First-principles data

- silver indium gallium telluride Ag₂InGaTe₄ (space group I4̄): an optimally tuned hybrid (PBE-based, with a spin-orbit correction) offset of the lowest direct gap above the band gap, calculated with the optimally tuned hybrid 0.00 eV